First-principles data

nitrogen substituting for oxygen together with added hydrogen near the amorphous Al2O3/amorphous In3GaZn2O8 interface, 0.1 Å into the amorphous In3GaZn2O8 from interface 1 by HSE (remark: one site in one model; a metastable level; the glass itself may hold the carrier; the passivant doesn't stay bonded at the defect; includes a wider rearrangement of the stack; its depth differs with its charge; this method missed its lab check) -> +5/+4 CTL referenced to the VBM of amorphous In3GaZn2O8 1.94 eV